DFT results

Q: What does r²SCAN give for Ru interstitial in a-TiSi2O6 (charge state -1, ground-state site in each structural model, averaged over models) (remark: this method missed its lab check; a learned potential made the glass)?
A: The distance from Ru to its nearest atom is 1.99 Å.

Q: What does r²SCAN give for an extra Ru atom in amorphous Y2O3 (charge 0, mean over cells' lowest sites) (remark: this method missed its lab check; a learned potential made the glass)?
A: The distance from Ru to its nearest atom is 2.08 Å.

Q: What does r²SCAN give for Ru interstitial in a-GeO2 (charge state +3, ground-state site in each structural model, averaged over models) (remark: this method missed its lab check; a learned potential made the glass)?
A: The distance from Ru to its nearest atom is 1.91 Å.